Computed values

Task: estimate the r2SCAN result for monoclinic La2MgPtO6 in P2_1/c, no. 14.
Answer: mass density 7.91 g/cm³, energy above the convex hull of competing phases -61 meV/atom and E_coh 5.97 eV/atom

Task: estimate the rev-vdW-DF2 result for monoclinic Ga8SnO12F4 in C2/m, no. 12.
Answer: mass density 5.50 g/cm³

Task: estimate the r2SCAN result for orthorhombic CsRuIr3As4 in Pma2, no. 28.
Answer: mass density 7.49 g/cm³, energy above the convex hull of competing phases 50 meV/atom, E_coh 4.89 eV/atom and D(E_F) 0.10 per eV per atom

Q: What does r2SCAN give for orthorhombic calcium erbium sulfide in Pnma, no. 62?
A: The mass density is 5.16 g/cm³ and the energy above the convex hull of competing phases is -9 meV/atom.
In the lab, CaEr2S4 (Pnma) shows a density of 5.18 g/cm³ (orthorhombic).

Q: What does r2SCAN give for ThNiIrGa2 in P4/nmm?
A: The mass density is 11.80 g/cm³, the E_coh is 5.42 eV/atom and the D(E_F) is 0.671 per eV per atom.

Q: What does r2SCAN give for tetragonal Ca5Cu4AuN5 in P4_2/m, no. 84?
A: The mass density is 5.12 g/cm³, the energy above the convex hull of competing phases is 29 meV/atom and the E_coh is 4.20 eV/atom.

Task: estimate the r2SCAN result for orthorhombic Be2GaGe2N5 in Cmc2_1, no. 36.
Answer: mass density 5.22 g/cm³, energy above the convex hull of competing phases 34 meV/atom and E_coh 4.92 eV/atom

Task: estimate the r2SCAN result for Ni13Ir8Si2B6 in Fm-3m.
Answer: mass density 12.79 g/cm³, energy above the convex hull of competing phases -8 meV/atom, E_coh 5.96 eV/atom and D(E_F) 0.49 per eV per atom

Q: What does r²SCAN+rVV10 give for trigonal arsenic telluride in P-3c1, no. 165?
A: The mass density is 6.02 g/cm³, the energy above the convex hull of competing phases is 26 meV/atom and the E_coh is 2.71 eV/atom.
Measurements on As2Te3 (C2/m) find a density of 6 g/cm³ (300 K) and a cohesive energy of 2.64 eV per atom (heats of formation).

Q: What does r2SCAN give for rhombohedral Zr3Pb2C2 in R-3m, no. 166?
A: The mass density is 8.89 g/cm³, the E_coh is 6.11 eV/atom and the D(E_F) is 0.302 per eV per atom.

Task: estimate the r²SCAN+rVV10 result for Cs3SbSe3 in P213.
Answer: mass density 4.28 g/cm³, energy above the convex hull of competing phases -78 meV/atom and E_coh 3.04 eV/atom

Q: What does PBEsol give for orthorhombic Mn4ScN5 in Immm, no. 71?
A: The mass density is 6.18 g/cm³, the energy above the convex hull of competing phases is 111 meV/atom and the D(E_F) is 0.44 per eV per atom.

Q: What does r2SCAN give for orthorhombic LaAc2GaN3 in Cmc2_1, no. 36?
A: The mass density is 8.29 g/cm³, the energy above the convex hull of competing phases is 29 meV/atom, the E_coh is 5.26 eV/atom and the D(E_F) is 0.10 per eV per atom.

Q: What does r2SCAN give for tetragonal Cu4In3Si4BS16 in P-4, no. 81?
A: The mass density is 3.57 g/cm³, the energy above the convex hull of competing phases is 40 meV/atom and the E_coh is 4.02 eV/atom.

Q: What does r2SCAN give for Ba2Sr2Ga2TiTeO12 in R-3m?
A: The mass density is 6.01 g/cm³ and the E_coh is 5.31 eV/atom.

Task: estimate the r²SCAN+rVV10 result for orthorhombic Zr7Te6 in Immm, no. 71.
Answer: mass density 7.49 g/cm³, energy above the convex hull of competing phases 62 meV/atom, E_coh 5.32 eV/atom and D(E_F) 0.24 per eV per atom

Task: estimate the r²SCAN+rVV10 result for monoclinic GeSi2O6 in C2/c, no. 15.
Answer: mass density 3.09 g/cm³, energy above the convex hull of competing phases 63 meV/atom and E_coh 6.03 eV/atom

Q: What does r2SCAN give for tetragonal TcPt4 in I4/m, no. 87?
A: The mass density is 19.35 g/cm³, the energy above the convex hull of competing phases is 26 meV/atom, the E_coh is 5.92 eV/atom and the D(E_F) is 0.92 per eV per atom.

Task: estimate the r2SCAN result for alpha-strontium pyrovanadate.
Answer: mass density 4.04 g/cm³, energy above the convex hull of competing phases -33 meV/atom and E_coh 6.02 eV/atom

Q: What does r2SCAN give for cubic Ag3GeO4 in P-43n, no. 218?
A: The mass density is 6.97 g/cm³, the energy above the convex hull of competing phases is 22 meV/atom, the E_coh is 3.72 eV/atom and the D(E_F) is 0.33 per eV per atom.

Q: What does r2SCAN give for monoclinic RuSi2 in C2/m, no. 12?
A: The mass density is 6.25 g/cm³, the energy above the convex hull of competing phases is 73 meV/atom, the E_coh is 5.70 eV/atom and the D(E_F) is 0.16 per eV per atom.

Q: What does r²SCAN+rVV10 give for CdTe2 in Pa-3?
A: The mass density is 6.62 g/cm³, the energy above the convex hull of competing phases is 39 meV/atom and the E_coh is 2.42 eV/atom.

Q: What does r2SCAN give for triclinic Ba7Sr16CdFe16N32 in P1, no. 1?
A: The mass density is 4.67 g/cm³ and the E_coh is 4.40 eV/atom.

Task: estimate the r2SCAN result for cubic Cs2NaYH6 in Fm-3m, no. 225.
Answer: mass density 3.22 g/cm³, energy above the convex hull of competing phases 64 meV/atom and E_coh 2.44 eV/atom